Q: What does GGA-PBE give for a neutral vacant S site (site 3 of 3) in W<sub>2</sub>S<sub>3</sub>Te [No. 156] (24-atom supercell, referenced to the pure elements) (remark: doubtful: it includes the strain energy of another functional's geometry)?
A: The ΔE<sub>f</sub> is 3.36 eV.